DFT results

With HSE06 hybrid DFT, we obtain for P on O's site in amorphous InGaZnO4 (remark: this method failed its lab check; a learned potential made the glass; often metastable) a standard deviation of the (+1/0) trap level above E$_{V}$ among sites of 0.38 eV.

Calculations on zirconium substituting for silicon in non-crystalline N$_{0.5714}$Si$_{0.4286}$ with HSE06 hybrid DFT (remark: this method failed its lab check in oxides; a learned potential made the glass; the carrier often lies away from the defect) yield a standard deviation of the (+1/0) trap level above E$_{V}$ among sites of 0.11 eV.

With HSE06 hybrid DFT, we obtain for titanium substituting for hafnium in non-crystalline Al$_{25}$Hf$_{12.5}$O$_{62.5}$ (remark: this method failed its lab check; a learned potential made the glass; the carrier often lies away from the defect) a standard deviation of the (+1/0) trap level above E$_{V}$ among sites of 0.36 eV.

With HSE06 hybrid DFT, we obtain for chlorine substituting for oxygen in non-crystalline O$_{71.43}$Ta$_{28.57}$ (remark: this method failed its lab check; a learned potential made the glass) a standard deviation of the (+1/0) trap level above E$_{V}$ among sites of 0.19 eV.

With HSE06 hybrid DFT, we obtain for an interstitial copper atom in non-crystalline Ge$_{33.33}$O$_{66.67}$ (remark: this method failed its lab check; a learned potential made the glass) a standard deviation of the (+2/+1) trap level above E$_{V}$ among sites of 0.48 eV, a standard deviation of the (+1/0) trap level above E$_{V}$ among sites of 0.31 eV, a standard deviation of the (0/-1) trap level above E$_{V}$ among sites of 0.28 eV and a standard deviation of the (+1/-1) trap level above E$_{V}$ among sites of 0.13 eV.